## 3C-carborundum (F-43m), (110) facet, H-capped slab of thickness 9.3 Å
DFT (PBE) results
γ (relative to bulk and molecular H<sub>2</sub>): -0.093 J/m2

## SiGe (Iba2), (100) surface, 6.8 Å film, hydrogen-capped
rev-vdW-DF2 results
remark: doubtful: it includes the strain energy of another functional's geometry
γ (relative to bulk and molecular H<sub>2</sub>): 0.364 J/m2